Calculated properties

amorphous InGaZnO4 cooled from the melt at 270 K/ps, O atom (bonded to 1 In and 2 Zn; 2.87 Å from the defect) at an O vacancy (charge +2; the missing O was bonded to 1 In, 1 Ga and 1 Zn; nearest metals Zn at 2.1 Å, In at 2.5 Å, Ga at 3.0 Å, Ga at 3.1 Å and Ga at 3.5 Å) by r²SCAN (remark: not checked against measurements; a learned potential made the glass; without the cell's charged background, about 0.2 eV higher per unit of positive charge; with the core hole its sign may differ) → O 1s binding energy shift in the initial-state approximation, relative to the O mean in the pristine film -0.13 eV, O 1s binding energy shift in the initial-state approximation, relative to the same atom without the defect 0.73 eV
amorphous In-Ga-Zn-O (In:Ga:Zn = 2:1:1), O atom (bonded to 1 In, 1 Ga and 1 Zn; 2.97 Å from the defect) at an O vacancy holding one H (charge -1; as H on metal; the missing O was bonded to 1 In and 2 Ga; nearest metals Ga at 1.8 Å, In at 2.1 Å, Ga at 2.7 Å, In at 3.2 Å and Zn at 3.3 Å) by r²SCAN (remark: not checked against measurements; a learned potential made the glass; it may ionize in a larger cell; metals trap two of the electrons, and in HSE06 such forms are almost never as stable as charge +1; includes a lasting rearrangement of the glass; without the cell's charged background, about 0.2 eV higher per unit of positive charge; with the core hole its sign may differ) → O 1s binding energy shift in the initial-state approximation, relative to the O mean in the pristine film 0.28 eV, O 1s binding energy shift in the initial-state approximation, relative to the same atom without the defect 0.16 eV
amorphous In-Ga-Zn-O (In:Ga:Zn = 2:1:2), O atom (bonded to 3 In and 1 Ga; 2.87 Å from the defect) at an O vacancy holding two H (charge +2; as one H on metal and a hydroxyl; the missing O was bonded to 2 In, 1 Ga and 1 Zn; nearest metals Zn at 1.9 Å, In at 2.2 Å, Ga at 2.4 Å, In at 2.6 Å and Zn at 3.2 Å) by r²SCAN (remark: not checked against measurements; a learned potential made the glass; without the cell's charged background, about 0.2 eV higher per unit of positive charge; with the core hole its sign may differ) → O 1s binding energy shift in the initial-state approximation, relative to the O mean in the pristine film 0.45 eV, O 1s binding energy shift in the initial-state approximation, relative to the same atom without the defect 0.32 eV
amorphous In-Ga-Zn-O (In:Ga:Zn = 3:1:1), O atom (bonded to 4 In; 3.49 Å from the defect) at an O vacancy holding two H (charge +2; as one H on metal and a hydroxyl; the missing O was bonded to 3 In; nearest metals In at 1.8 Å, In at 2.5 Å, In at 2.7 Å, Zn at 3.3 Å and In at 3.5 Å) by r²SCAN (remark: not checked against measurements; a learned potential made the glass; without the cell's charged background, about 0.2 eV higher per unit of positive charge; with the core hole its sign may differ) → O 1s binding energy shift in the initial-state approximation, relative to the O mean in the pristine film 0.38 eV, O 1s binding energy shift in the initial-state approximation, relative to the same atom without the defect -0.12 eV
amorphous In-Ga-Zn-O (In:Ga:Zn = 4:2:3), O atom (neighbours Ga at 1.86 Å (which has 4 O), In at 2.18 Å (6 O), In at 2.18 Å (6 O)), defect-free, quenched sample 5 by r²SCAN (remark: not checked against measurements; a learned potential made the glass) → O 1s binding energy shift in the initial-state approximation, relative to the O mean in the pristine film 0.32 eV
amorphous In2O3, O atom (bonded to 4 In; 3.70 Å from the defect) at an O vacancy (charge 0; the missing O was bonded to 3 In; nearest metals In at 1.8 Å, In at 1.8 Å, In at 2.5 Å, In at 3.4 Å and In at 3.7 Å) by r²SCAN (remark: not checked against measurements; a learned potential made the glass; with the core hole its sign may differ) → O 1s binding energy shift in the initial-state approximation, relative to the O mean in the pristine film 0.66 eV, O 1s binding energy shift in the initial-state approximation, relative to the same atom without the defect 0.09 eV
amorphous In-Ga-Zn-O (In:Ga:Zn = 10:1:1), O atom (bonded to 2 In and 1 Ga; to 2 In, 1 Ga and 1 Zn without the defect; 3.13 Å from the defect) at an O vacancy (charge +2; the missing O was bonded to 3 In; nearest metals In at 2.4 Å, In at 2.6 Å, In at 2.9 Å, In at 2.9 Å and Zn at 3.2 Å) by r²SCAN (remark: not checked against measurements; a learned potential made the glass; without the cell's charged background, about 0.2 eV higher per unit of positive charge; with the core hole its sign may differ) → O 1s binding energy shift in the initial-state approximation, relative to the O mean in the pristine film -0.07 eV, O 1s binding energy shift in the initial-state approximation, relative to the same atom without the defect 0.16 eV
amorphous In-Ga-Zn oxide (In:Ga:Zn = 1:1:2), O atom (neighbours Ga at 1.85 Å (which has 4 O), Zn at 1.96 Å (4 O), Zn at 2.06 Å (4 O), In at 2.27 Å (6 O); 2.86 Å from the defect) at an O vacancy (charge +2; the missing O was bonded to 1 In, 1 Ga and 2 Zn; nearest metals Zn at 2.4 Å, In at 2.4 Å, Zn at 2.6 Å, Ga at 2.8 Å and Ga at 3.6 Å) by r²SCAN (remark: not checked against measurements; a learned potential made the glass; includes a lasting rearrangement of the glass; without the cell's charged background, about 0.2 eV higher per unit of positive charge; with the core hole its sign may differ) → O 1s binding energy shift in the initial-state approximation, relative to the O mean in the pristine film 0.64 eV, O 1s binding energy shift in the initial-state approximation, relative to the same atom without the defect 1.36 eV
amorphous form of Ga2O3, O atom (bonded to 4 Ga; 3.22 Å from the defect) at an O vacancy (charge 0; the missing O was bonded to 3 Ga; nearest metals Ga at 1.6 Å, Ga at 1.6 Å, Ga at 1.9 Å, Ga at 3.4 Å and Ga at 3.5 Å) by r²SCAN (remark: not checked against measurements; a learned potential made the glass; with the core hole its sign may differ) → O 1s binding energy shift in the initial-state approximation, relative to the O mean in the pristine film 0.37 eV, O 1s binding energy shift in the initial-state approximation, relative to the same atom without the defect -0.09 eV
amorphous In-Ga-Zn-O (In:Ga:Zn = 5:1:3), O atom (bonded to 2 Ga and 1 Zn; 3.30 Å from the defect) at an O vacancy (charge +2; the missing O was bonded to 1 Ga and 2 Zn; nearest metals Zn at 2.4 Å, Zn at 2.5 Å, Ga at 2.7 Å, In at 2.9 Å and Ga at 3.4 Å) by r²SCAN (remark: not checked against measurements; a learned potential made the glass; without the cell's charged background, about 0.2 eV higher per unit of positive charge; with the core hole its sign may differ) → O 1s binding energy shift in the initial-state approximation, relative to the O mean in the pristine film 0.32 eV, O 1s binding energy shift in the initial-state approximation, relative to the same atom without the defect 0.25 eV
amorphous In-Ga-O with In:Ga = 1:1, O atom (bonded to 2 In and 1 Ga; 3.77 Å from the defect) at an O vacancy (charge +2; the missing O was bonded to 3 In and 1 Ga; nearest metals In at 2.2 Å, Ga at 2.3 Å, In at 2.5 Å, In at 2.6 Å and Ga at 3.8 Å) by r²SCAN (remark: not checked against measurements; a learned potential made the glass; without the cell's charged background, about 0.2 eV higher per unit of positive charge; with the core hole its sign may differ) → O 1s binding energy shift in the initial-state approximation, relative to the O mean in the pristine film -0.16 eV, O 1s binding energy shift in the initial-state approximation, relative to the same atom without the defect 0.07 eV
amorphous In-Ga-Zn-O (In:Ga:Zn = 5:1:6), O atom (bonded to 1 In and 3 Zn; 3.78 Å from the defect) at an O vacancy (charge +2; the missing O was bonded to 2 In and 2 Zn; nearest metals Zn at 2.3 Å, In at 2.4 Å, Zn at 2.5 Å, In at 2.6 Å and Zn at 3.0 Å) by r²SCAN (remark: not checked against measurements; a learned potential made the glass; without the cell's charged background, about 0.2 eV higher per unit of positive charge; with the core hole its sign may differ) → O 1s binding energy shift in the initial-state approximation, relative to the O mean in the pristine film 0.07 eV, O 1s binding energy shift in the initial-state approximation, relative to the same atom without the defect 0.08 eV
amorphous In-Zn-O with In:Zn = 1:3, O atom (bonded to 4 Zn; 3.04 Å from the defect) at an O vacancy (charge +2; the missing O was bonded to 2 In and 1 Zn; nearest metals In at 2.3 Å, Zn at 2.3 Å, In at 2.7 Å, Zn at 2.8 Å and Zn at 2.9 Å) by r²SCAN (remark: not checked against measurements; a learned potential made the glass; without the cell's charged background, about 0.2 eV higher per unit of positive charge; with the core hole its sign may differ) → O 1s binding energy shift in the initial-state approximation, relative to the O mean in the pristine film 0.54 eV, O 1s binding energy shift in the initial-state approximation, relative to the same atom without the defect 0.35 eV
amorphous In-Ga-Zn-O (In:Ga:Zn = 3:1:2), O atom (bonded to 2 In and 2 Zn; 3.20 Å from the defect) at an O vacancy (charge 0; the missing O was bonded to 1 In, 1 Ga and 2 Zn; nearest metals Ga at 1.7 Å, Zn at 1.8 Å, Zn at 1.9 Å, In at 2.6 Å and Ga at 3.3 Å) by r²SCAN (remark: not checked against measurements; a learned potential made the glass; with the core hole its sign may differ) → O 1s binding energy shift in the initial-state approximation, relative to the O mean in the pristine film 0.23 eV, O 1s binding energy shift in the initial-state approximation, relative to the same atom without the defect 0.14 eV